Within LAK, AlSr2GeP (P21/m) (remark: doubtful: it includes the strain energy of another functional's geometry) is found to have an energy of formation of -0.81 eV per atom.
Al6VMo (P4/mmm) was studied in PET-MAD-S 1.6 (machine-learned potential), where its energy of formation equals -0.34 eV per atom.
W3Ti2Ta (P4/mmm) was studied in vdW-DF2, where its energy of formation equals 0.01 eV per atom.
Si10GeC (Cm) was studied in r2SCAN+SOC, where its energy of formation equals 0.14 eV per atom.
Within DFT (LDA), In2Al2NAsSb2 (Fmm2) is found to have an energy of formation of -0.22 eV per atom.
Ti4CuGaC2 (P-6m2) was studied in rMS-RPBEl (remark: doubtful: it includes the strain energy of another functional's geometry), where its energy of formation equals -0.62 eV per atom.
Within DFT-PBEsol, RhNaK2I4Br2 (C2/m) is found to have an energy of formation of -1.16 eV per atom.
Fr2LuAgI5Br (I4mm) was studied in PET-MAD-S 1.6 (machine-learned potential), where its energy of formation equals -1.59 eV per atom.